{"formula": "diffusion of the interstitial N along the (111) twin boundary in MnP-type NiSi", "xc": "RPBE", "remark": "not checked against measurements", "defect segregation energy with respect to bulk NiSi (negative = bound) [eV]": -0.95}